1. Sr$_{2}$Rh$_{2}$Al$_{3}$ (C2/m, no. 12): r2SCAN meta-GGA bare conduction-electron plasma energy E$_{p}$ 3.45 eV, minimum Drude plasma frequency over polarization directions 2.52 eV, lowest bulk plasmon energy 13.40 eV, plasmonic figure of merit −ε′/ε″ at 633 nm 0.19, solar absorptance of an opaque sample 43 %, visible light transmission (VLT) through a 10 nm film 39 %
2. Hf$_{3}$Zr$_{3}$CoAs$_{2}$ (P$\bar{6}$2m, no. 189): r2SCAN meta-GGA bare conduction-electron plasma energy E$_{p}$ 3.35 eV, minimum Drude plasma frequency over polarization directions 1.97 eV, lowest bulk plasmon energy 18.63 eV, plasmonic figure of merit −ε′/ε″ at 633 nm 0.01, solar absorptance of an opaque sample 45 %, visible light transmission (VLT) through a 10 nm film 23 %
3. Ti$_{8}$FeCo$_{2}$ (C2/m, no. 12): r2SCAN meta-GGA bare conduction-electron plasma energy E$_{p}$ 2.37 eV, minimum Drude plasma frequency over polarization directions 1.94 eV, lowest bulk plasmon energy 16.47 eV, solar absorptance of an opaque sample 42 %, visible light transmission (VLT) through a 10 nm film 15 %, width of the energy range where the principal components of Re ε differ in sign 0.00 eV
4. ScTiRu2 (P4/mmm): r2SCAN meta-GGA bare conduction-electron plasma energy E$_{p}$ 6.00 eV, minimum Drude plasma frequency over polarization directions 5.68 eV, lowest bulk plasmon energy 10.91 eV, solar absorptance of an opaque sample 43 %, visible light transmission (VLT) through a 10 nm film 16 %, width of the energy range where the principal components of Re ε differ in sign 0.00 eV
5. MgRh$_{7}$ (Fm$\bar{3}$m, no. 225): r2SCAN meta-GGA bare conduction-electron plasma energy E$_{p}$ 7.42 eV, lowest bulk plasmon energy 8.41 eV, plasmonic figure of merit −ε′/ε″ at 633 nm 1.6, solar absorptance of an opaque sample 17 %, visible light transmission (VLT) through a 10 nm film 16 %, absorptive part ε$_{2}$ of the interband dielectric function averaged from 800 to 2500 nm 77
6. La3Mg9Ag2 (Immm): r2SCAN meta-GGA bare conduction-electron plasma energy E$_{p}$ 2.75 eV, minimum Drude plasma frequency over polarization directions 2.51 eV, lowest bulk plasmon energy 10.37 eV, plasmonic figure of merit −ε′/ε″ at 633 nm 0.74, solar absorptance of an opaque sample 32 %, visible light transmission (VLT) through a 10 nm film 31 %
7. L12 NbRh$_{3}$: r2SCAN meta-GGA bare conduction-electron plasma energy E$_{p}$ 5.78 eV, lowest bulk plasmon energy 9.77 eV, solar absorptance of an opaque sample 35 %, visible light transmission (VLT) through a 10 nm film 9 %, absorptive part ε$_{2}$ of the interband dielectric function averaged from 800 to 2500 nm 35
8. Ba$_{2}$CuAu$_{3}$Bi$_{4}$ (P$\bar{4}$m2, no. 115): r2SCAN+rVV10 bare conduction-electron plasma energy E$_{p}$ 3.97 eV, minimum Drude plasma frequency over polarization directions 1.98 eV, lowest bulk plasmon energy 10.83 eV, solar absorptance of an opaque sample 47 %, visible light transmission (VLT) through a 10 nm film 26 %, width of the energy range where the principal components of Re ε differ in sign 0.00 eV
9. CaCu$_{4}$Ag (F$\bar{4}$3m, no. 216): r2SCAN meta-GGA bare conduction-electron plasma energy E$_{p}$ 5.44 eV, lowest bulk plasmon energy 9.22 eV, plasmonic figure of merit −ε′/ε″ at 633 nm 0.63, solar absorptance of an opaque sample 31 %, visible light transmission (VLT) through a 10 nm film 33 %, absorptive part ε$_{2}$ of the interband dielectric function averaged from 800 to 2500 nm 38
10. HfTiAs$_{2}$ (P$\bar{6}$m2, no. 187): r2SCAN meta-GGA bare conduction-electron plasma energy E$_{p}$ 2.49 eV, minimum Drude plasma frequency over polarization directions 1.89 eV, lowest bulk plasmon energy 19.21 eV, plasmonic figure of merit −ε′/ε″ at 633 nm 0.11, solar absorptance of an opaque sample 47 %, visible light transmission (VLT) through a 10 nm film 34 %
11. Zr$_{2}$Pd (I4/mcm, no. 140): r2SCAN meta-GGA bare conduction-electron plasma energy E$_{p}$ 2.80 eV, minimum Drude plasma frequency over polarization directions 2.65 eV, lowest bulk plasmon energy 12.33 eV, plasmonic figure of merit −ε′/ε″ at 633 nm 0.36, solar absorptance of an opaque sample 35 %, visible light transmission (VLT) through a 10 nm film 24 %
12. LaHfB$_{4}$ (P6/mmm, no. 191): r2SCAN meta-GGA bare conduction-electron plasma energy E$_{p}$ 5.00 eV, minimum Drude plasma frequency over polarization directions 3.54 eV, lowest bulk plasmon energy 20.89 eV, solar absorptance of an opaque sample 49 %, visible light transmission (VLT) through a 10 nm film 23 %, width of the energy range where the principal components of Re ε differ in sign 0.00 eV
13. LiLaMg$_{11}$ (C2/m, no. 12): r2SCAN meta-GGA bare conduction-electron plasma energy E$_{p}$ 3.80 eV, minimum Drude plasma frequency over polarization directions 3.03 eV, lowest bulk plasmon energy 10.61 eV, plasmonic figure of merit −ε′/ε″ at 633 nm 1.2, solar absorptance of an opaque sample 24 %, visible light transmission (VLT) through a 10 nm film 24 %
14. CaMg$_{2}$Pd$_{3}$ (P4/mmm, no. 123): r2SCAN meta-GGA bare conduction-electron plasma energy E$_{p}$ 6.17 eV, minimum Drude plasma frequency over polarization directions 5.90 eV, plasmonic figure of merit −ε′/ε″ at 633 nm 0.99, solar absorptance of an opaque sample 26 %, visible light transmission (VLT) through a 10 nm film 42 %, width of the energy range where the principal components of Re ε differ in sign 0.00 eV
15. Ba$_{2}$Pd$_{6}$InSi (R$\bar{3}$m, no. 166): r2SCAN meta-GGA bare conduction-electron plasma energy E$_{p}$ 2.06 eV, minimum Drude plasma frequency over polarization directions 1.66 eV, lowest bulk plasmon energy 18.80 eV, plasmonic figure of merit −ε′/ε″ at 633 nm 0.06, solar absorptance of an opaque sample 44 %, visible light transmission (VLT) through a 10 nm film 29 %
16. TiIr (P4/mmm, no. 123): r2SCAN meta-GGA bare conduction-electron plasma energy E$_{p}$ 6.19 eV, minimum Drude plasma frequency over polarization directions 5.60 eV, lowest bulk plasmon energy 13.31 eV, solar absorptance of an opaque sample 43 %, visible light transmission (VLT) through a 10 nm film 14 %, width of the energy range where the principal components of Re ε differ in sign 0.01 eV